Q: What does DFT-HSE06 give for Hf_{Cu} in wurtz-stannite Cu2MgS4Si (1/8 substitution) (remark: doubtful: differences from other cells or methods may come from unequal k-meshes, smearings or other settings)?
A: The largest spin moment on one atom is 0.348 μB.